Computed values

hexagonal ordered Mg₀.₅Zn₀.₅Ag₃ in P6̄m2 | r2SCAN | ω_p: 7.42 eV | rms band velocity at the Fermi level: 12.2 ×10⁵ m/s | product of electrical resistivity ρ and carrier mean free path λ: 11.7 ×10⁻¹⁶ Ω m² | ω_p,min: 6.91 eV | highest plasma frequency ω_p in any direction: 8.36 eV | resistivity scaling figure of merit ρλ for the best axis: 9.61 ×10⁻¹⁶ Ω m²
monoclinic CNTi₄ in P2/m | r2SCAN | ω_p: 3.39 eV | rms band velocity at the Fermi level: 2.83 ×10⁵ m/s | product of electrical resistivity ρ and carrier mean free path λ: 13.1 ×10⁻¹⁶ Ω m² | ω_p,min: 3.03 eV | highest plasma frequency ω_p in any direction: 3.60 eV | resistivity scaling figure of merit ρλ for the best axis: 11.9 ×10⁻¹⁶ Ω m²
orthorhombic Cd₂Sr in Imma | r2SCAN | ω_p: 3.75 eV | rms band velocity at the Fermi level: 5.20 ×10⁵ m/s | product of electrical resistivity ρ and carrier mean free path λ: 20.7 ×10⁻¹⁶ Ω m² | ω_p,min: 3.38 eV | highest plasma frequency ω_p in any direction: 4.09 eV | resistivity scaling figure of merit ρλ for the best axis: 19.5 ×10⁻¹⁶ Ω m²
Y2Mg3Ni2 in Cmmm | r2SCAN | ω_p: 4.34 eV | rms band velocity at the Fermi level: 4.96 ×10⁵ m/s | product of electrical resistivity ρ and carrier mean free path λ: 14.1 ×10⁻¹⁶ Ω m² | ω_p,min: 3.83 eV | highest plasma frequency ω_p in any direction: 4.72 eV | resistivity scaling figure of merit ρλ for the best axis: 12.4 ×10⁻¹⁶ Ω m²
tetragonal Pt₉Sb₂Sc in P4/mmm | r2SCAN | ω_p: 2.26 eV | rms band velocity at the Fermi level: 2.77 ×10⁵ m/s | product of electrical resistivity ρ and carrier mean free path λ: 30.9 ×10⁻¹⁶ Ω m² | ω_p,min: 1.77 eV | highest plasma frequency ω_p in any direction: 2.47 eV | resistivity scaling figure of merit ρλ for the best axis: 27.6 ×10⁻¹⁶ Ω m²
monoclinic Ag₅CsF₈ in C2/m | r2SCAN | ω_p: 0.66 eV | rms band velocity at the Fermi level: 1.08 ×10⁵ m/s | product of electrical resistivity ρ and carrier mean free path λ: 130 ×10⁻¹⁶ Ω m² | ω_p,min: 0.24 eV | highest plasma frequency ω_p in any direction: 0.92 eV | resistivity scaling figure of merit ρλ for the best axis: 61.0 ×10⁻¹⁶ Ω m²
cubic TlTm in Pm3̄m | r2SCAN | ω_p: 5.11 eV | rms band velocity at the Fermi level: 5.90 ×10⁵ m/s | product of electrical resistivity ρ and carrier mean free path λ: 14.3 ×10⁻¹⁶ Ω m²
orthorhombic AgAuLa₂ in Pmc2₁ | r2SCAN | ω_p: 2.38 eV | rms band velocity at the Fermi level: 3.24 ×10⁵ m/s | product of electrical resistivity ρ and carrier mean free path λ: 31.2 ×10⁻¹⁶ Ω m² | ω_p,min: 2.17 eV | highest plasma frequency ω_p in any direction: 2.49 eV | resistivity scaling figure of merit ρλ for the best axis: 28.9 ×10⁻¹⁶ Ω m²
orthorhombic Ag₂Al₆Cu in Immm | r2SCAN | ω_p: 6.79 eV | rms band velocity at the Fermi level: 10.6 ×10⁵ m/s | product of electrical resistivity ρ and carrier mean free path λ: 12.1 ×10⁻¹⁶ Ω m² | ω_p,min: 5.93 eV | highest plasma frequency ω_p in any direction: 7.42 eV | resistivity scaling figure of merit ρλ for the best axis: 10.0 ×10⁻¹⁶ Ω m²
tetragonal ScZnZr₂ in P4mm | r2SCAN | ω_p: 3.02 eV | rms band velocity at the Fermi level: 2.85 ×10⁵ m/s | product of electrical resistivity ρ and carrier mean free path λ: 17.4 ×10⁻¹⁶ Ω m² | ω_p,min: 1.85 eV | highest plasma frequency ω_p in any direction: 3.46 eV | resistivity scaling figure of merit ρλ for the best axis: 13.6 ×10⁻¹⁶ Ω m²
cubic AuSc₂Zn in Fm3̄m | r2SCAN | ω_p: 4.90 eV | rms band velocity at the Fermi level: 5.33 ×10⁵ m/s | product of electrical resistivity ρ and carrier mean free path λ: 11.3 ×10⁻¹⁶ Ω m²
monoclinic Ce₃N₆Pa₂Pu in C2/m | r2SCAN | ω_p: 2.17 eV | rms band velocity at the Fermi level: 2.25 ×10⁵ m/s | product of electrical resistivity ρ and carrier mean free path λ: 26.4 ×10⁻¹⁶ Ω m² | ω_p,min: 1.76 eV | highest plasma frequency ω_p in any direction: 2.35 eV | resistivity scaling figure of merit ρλ for the best axis: 22.5 ×10⁻¹⁶ Ω m²